DFT results

Within r²SCAN, CsK2Bi2Ta3O12 (R-3m) is found to have a formation energy of -2.4 eV/atom.

Within r2SCAN+rVV10, ordered Mg₀.₇₅Zn₀.₂₅Te (P4̄3m) is found to have a density of 4.20 g/cm³, an energy above competing phases of 15 meV/atom and a cohesive energy of 3.03 eV/atom.

Within r²SCAN, the (130) surface of Mn2Co3Ni (Cmmm) is found to have a surface energy of 2.3 J/m2.

Within r²SCAN, lithium aluminate (LiAlO₂) (Pmmn) is found to have a density of 3.42 g/cm³, an energy above competing phases of 30 meV/atom and a cohesive energy of 5.65 eV/atom. Experimentally, LiAlO2 (γ, P41212) has a density of 2.55 g/cm³.

SnSb2 (R-3m) was studied in rev-vdW-DF2, where its volume equals 30 Å³/atom.

Sr7Si21N32 (Pm) was studied in r²SCAN, where its bulk modulus equals 168 GPa.

Ba₂₃AgW₇TcO₄₈ (R3) was studied in r2SCANh, where its theoretical least direct gap equals 2.21 eV, its theoretical band gap with spin-orbit coupling equals 2.15 eV, its density equals 6.88 g/cm³ and its energy above competing phases equals 22 meV/atom.

Within r²SCAN, MgZnSiO4 (Pnma) is found to have a volume of 10 Å³/atom.

Within r²SCAN, Li₃YN₂ (Ia3̄) is found to have a net magnetic moment of 0.0 μB/atom.

Within r2SCAN+rVV10, K₃BiO (Cm) is found to have a net magnetic moment of 0.0 μB/atom.

Within r2SCAN+rVV10, Bi3ScS6 (Ia-3) is found to have a mean surface energy of the equilibrium shape of 0.46 J/m², a share of the equilibrium shape on its main form of face of 49 %, a flatness of the equilibrium shape of 1, an elongation of the equilibrium shape of 1, a sphericity of the equilibrium shape of 0.95 and a formation energy of a 5 nm particle of -0.748 eV per atom.

Zn2Ga2S5 (P1) was studied in r²SCAN, where its density equals 3.84 g/cm³ and its cohesive energy equals 3.49 eV/atom.

Within r2SCAN+rVV10, Y₂Zr₅O₁₂S (P2₁/m) is found to have a formation energy of -3.7 eV/atom.

Within r²SCAN, Fe₃Pd₄ (C2/m) is found to have a density of 10.09 g/cm³, an energy above competing phases of 35 meV/atom, a cohesive energy of 4.45 eV/atom and a states at Fermi level of 0.53 per eV per atom.

Within r2SCAN+rVV10, TbYB₄ (P6/mmm) is found to have a density of 6.62 g/cm³, an energy above competing phases of 1 meV/atom and a states at Fermi level of 0.29 per eV per atom.

Within r²SCAN, CuReO4 (Cmcm) is found to have a density of 6.36 g/cm³ and a cohesive energy of 5.22 eV/atom. In experiments on CuReO4 (phase not stated), the density is 5.7 g/cm³.